[HSE06@PBE] beta-silicon nitride (P63/m): calculated energy band gap = 5.72 eV; vs lab value: Si3N4 (amorphous): band gap = 5.0 eV (approximate value)
[HSE] ordered BaHf0.25Zr0.25Ti0.5O3 (Amm2), +2% biaxial strain in the (100) plane: calculated energy band gap = 3.91 eV
[GGA-PBE] vanadium disilicide (VSi2) (Fddd): calculated energy band gap = 0.00 eV; vs lab value: VSi2 (P6222): band gap = 0 eV (a metal, no gap)
[GGA-PBEsol] manganese metagermanate ilmenite (remark: doubtful): calculated energy band gap = 0.95 eV
[GGA-PBE] FePd3Ni3Al (P-4m2): calculated energy band gap = 0.00 eV
[PBE0] PbGeTi2O6 (I4mm): calculated energy band gap = 3.75 eV
[LDA (VWN)] Fe3Ni2 (Fmmm), +0.5% biaxial strain in the (001) plane: calculated energy band gap = 0.00 eV
[GGA-PBE] TaNbO5 (Pmc21), -2.25% biaxial strain in the (001) plane, other dimensions held (remark: doubtful: a control may not isolate what it is meant to, or may not be quite as described): calculated energy band gap = 2.83 eV
[GW (G₀W₀@PBE)] AlInO3 (R-3): calculated energy band gap = 4.38 eV
[GW (G₀W₀@PBEsol)] tetragonal SrHfO3 (I4/mcm): calculated energy band gap = 5.83 eV; vs lab value: SrHfO3 (cubic perovskite, Pm-3m): band gap = 6.1 eV
[HSE06@PBE] PbZrBr6, atomically thin sheet: calculated energy band gap = 4.06 eV
[mBJ] Lu4Ti3O12 (R-3), -3% biaxial strain in the (0001) plane: calculated energy band gap = 4.02 eV